{"formula": "Pd2Si", "sg": "P-62m", "case": "C migration by the interstitial mechanism", "xc": "RPBE on rescaled r2SCAN geometries", "remark": "not checked against measurements; one hop wasn't confirmed by a DFT saddle, so a barrier may be higher", "migration barrier for diffusion in three dimensions (without zero-point energy) [eV]": 1.32, "migration barrier for diffusion in three dimensions (with zero-point energy from r2SCAN) [eV]": 1.32}
{"formula": "tetragonal TiTaN₂", "sg": "#141", "case": "interstitial O (Oᵢ) diffusion, via a kick-out step in which O replaces a lattice N atom", "xc": "PBEsol on rescaled r2SCAN geometries", "remark": "not checked against measurements; the real crystal is probably full of vacancies, unlike this ideal one", "migration barrier for diffusion in three dimensions (without zero-point energy) [eV]": 1.58, "migration barrier for diffusion in three dimensions (with zero-point energy from r2SCAN) [eV]": 1.56}
{"formula": "AuAl2", "sg": "Fm-3m", "case": "S migration by the interstitial mechanism, at rest S takes a site of Au and pushes that atom out", "xc": "PBEsol on rescaled r2SCAN geometries", "remark": "not checked against measurements; the lowest interstitial has a host atom off its site, which may take a high barrier to reach; in the undisturbed crystal it would dissolve less, bind to vacancies more strongly and perhaps move faster", "migration barrier for diffusion in three dimensions (without zero-point energy) [eV]": 0.66, "migration barrier for diffusion in three dimensions (with zero-point energy from r2SCAN) [eV]": 0.65}
{"formula": "ScAl", "sg": "Pm-3m", "case": "Ar migration by the interstitial mechanism", "xc": "PBEsol on rescaled r2SCAN geometries", "remark": "not checked against measurements; the whole cell distorts at a saddle, so it may depend much on the cell's size", "migration barrier for diffusion in three dimensions (without zero-point energy) [eV]": 0.75, "migration barrier for diffusion in three dimensions (with zero-point energy from r2SCAN) [eV]": 0.74}
{"formula": "cubic Pt", "sg": "#225", "case": "interstitial I (Iᵢ) diffusion, via a kick-out step in which I replaces a lattice Pt atom", "xc": "r²SCAN", "remark": "not checked against measurements; run without spin, though r2SCAN would give the crystal moments; the small cell strains the interstitial, raising its energy; the small cell strains the saddle, raising its energy", "migration barrier for diffusion in three dimensions (without zero-point energy) [eV]": 0.49, "migration barrier for diffusion in three dimensions (with zero-point energy) [eV]": 0.48}
{"formula": "hexagonal Ti₂AlC", "sg": "#194", "case": "interstitial Ar (Arᵢ) diffusion, via a kick-out step in which Ar replaces a lattice Al atom", "xc": "r²SCAN", "remark": "not checked against measurements; one hop wasn't confirmed by a DFT saddle, so a barrier may be higher; a lower path may have been missed", "migration barrier for diffusion in three dimensions (without zero-point energy) [eV]": 6.04, "migration barrier for diffusion in three dimensions (with zero-point energy) [eV]": 6.05}
{"formula": "orthorhombic RhSi", "sg": "#62", "case": "interstitial I (Iᵢ) diffusion, in its equilibrium configuration I kicks out a host Si atom and occupies its site", "xc": "r²SCAN", "remark": "not checked against measurements; the lowest interstitial has a host atom off its site, which may take a high barrier to reach; the small cell strains the interstitial, raising its energy; the small cell strains the saddle, raising its energy; a lower path may have been missed", "migration barrier for diffusion in three dimensions (without zero-point energy) [eV]": 3.18, "migration barrier for diffusion in three dimensions (with zero-point energy) [eV]": 3.17}
{"formula": "hexagonal TaB₂", "sg": "#191", "case": "interstitial F (Fᵢ) diffusion", "xc": "RPBE on rescaled r2SCAN geometries", "remark": "not checked against measurements; the real crystal is probably full of vacancies, unlike this ideal one", "migration barrier for diffusion in three dimensions (without zero-point energy) [eV]": 1.05, "migration barrier for diffusion in three dimensions (with zero-point energy from r2SCAN) [eV]": 1.03}
{"formula": "Ni3Al", "sg": "Pm-3m", "case": "He migration by the interstitial mechanism", "xc": "RPBE on rescaled r2SCAN geometries", "remark": "not checked against measurements; run without spin, though r2SCAN would give the crystal moments", "migration barrier for diffusion in three dimensions (without zero-point energy) [eV]": 0.54, "migration barrier for diffusion in three dimensions (with zero-point energy from r2SCAN) [eV]": 0.55}
{"formula": "cubic W", "sg": "#223", "case": "interstitial B (Bᵢ) diffusion", "xc": "r²SCAN", "remark": "this method missed its lab check on diffusivities", "migration barrier for diffusion in three dimensions (without zero-point energy) [eV]": 0.67, "migration barrier for diffusion in three dimensions (with zero-point energy) [eV]": 0.64}
{"formula": "hexagonal NbSi₂", "sg": "#180", "case": "interstitial H (Hᵢ) diffusion", "xc": "r2SCAN+rVV10 on rescaled r2SCAN geometries", "remark": "not checked against measurements", "migration barrier for diffusion in three dimensions (without zero-point energy) [eV]": 0.53, "migration barrier for diffusion in three dimensions (with zero-point energy from r2SCAN) [eV]": 0.50}
{"formula": "PtAl2", "sg": "Fm-3m", "case": "B migration by the interstitial mechanism, at rest B takes a site of Pt and pushes that atom out", "xc": "r2SCAN+rVV10 on rescaled r2SCAN geometries", "remark": "not checked against measurements; the lowest interstitial has a host atom off its site, which may take a high barrier to reach; in the undisturbed crystal it would dissolve less, bind to vacancies much more strongly and perhaps move faster; reaching this path from the most stable site may cost more", "migration barrier for diffusion in three dimensions (without zero-point energy) [eV]": 1.52, "migration barrier for diffusion in three dimensions (with zero-point energy from r2SCAN) [eV]": 1.55}
{"formula": "RuAl", "sg": "Pm-3m", "case": "I migration by the interstitial mechanism, at rest I takes a site of Al and pushes that atom out", "xc": "PBEsol on rescaled r2SCAN geometries", "remark": "not checked against measurements; the lowest interstitial has a host atom off its site, which may take a high barrier to reach; the small cell strains the interstitial, raising its energy; the small cell strains the saddle, raising its energy; reaching this path from the most stable site may cost more", "migration barrier for diffusion in three dimensions (without zero-point energy) [eV]": 1.79, "migration barrier for diffusion in three dimensions (with zero-point energy from r2SCAN) [eV]": 1.78}
{"formula": "NiSi2", "sg": "Fm-3m", "case": "F migration by the interstitial mechanism", "xc": "r2SCAN+rVV10 on rescaled r2SCAN geometries", "remark": "not checked against measurements", "migration barrier for diffusion in three dimensions (without zero-point energy) [eV]": 1.01, "migration barrier for diffusion in three dimensions (with zero-point energy from r2SCAN) [eV]": 1.01}